Computed values

| Compound | Space group | Functional | Alloy formation enthalpy from the Cmc21 parent compounds Hg₃SSe₂ and Hg₃STe₂ [meV per atom] |
|---|---|---|---|
| triclinic Hg6 S2 Se3 Te1 | P1, no. 1 | r2SCAN+rVV10 | 3.119 |
| triclinic Hg6 S2 Se1 Te3 | P1, no. 1 | r2SCAN+rVV10 | 2.958 |